1. gas-phase dissociative ionization e⁻ + InMe2(NEtMe) → InMe(NEtMe) + CH3⁺ + 2 e⁻: CCSD(T)//ωB97X-D3(BJ) (remark: not checked against measurements) thermochemical threshold energy at 0 K 12.54 eV
2. amorphous SiO₂ with 4.1 OH groups/nm², Si atom (in C2H8NSi; bonded to 2 H and N, and to O of the surface) of the adsorbed product of the step O-SiH2(NEt2)* → O-SiH2(NHEt)* + CH2=CH2 (earlier: SiH2(NEt2)2 binds at O-H and loses NEt2 as HNEt2), at a coverage of 0.69/nm²: r2SCAN ΔSCF on r2SCAN+rVV10 geometries (remark: not checked against measurements; one small patch, and a learned potential made the glass; the surface is metastable, as it has a lower form; the product may have lower forms) core-level Si 2p3/2 binding-energy shift (relative to Si bonded to 2 H and 2 N in gaseous SiH2(NEt2)2) 1.42 eV, initial-state part of the Si 2p3/2 shift (relative to Si bonded to 2 H and 2 N in gaseous SiH2(NEt2)2) 1.62 eV, final-state (screening) part of the Si 2p3/2 shift (relative to Si bonded to 2 H and 2 N in gaseous SiH2(NEt2)2) -0.20 eV